| crystal | symmetry | case | method | result |
|---|---|---|---|---|
| BiSbSe2Te | R3m, No. 160 | - | PBE+D3(BJ) | cell volume per atom 28.8 Å³/atom |
| InGa2YN4 | P3m1 | - | HSEsol | calculated Eg^dir 1.772 eV |
| TiMo6Al | Pm-3, No. 200 | - | PET-OMat-S (machine-learned potential) | cell volume per atom 15.7 Å³/atom |
| GaSbSe2Te | - | sheet, +4.5% biaxial strain in its plane | LDA+SOC | calculated VBM–CBM gap 0.00 eV |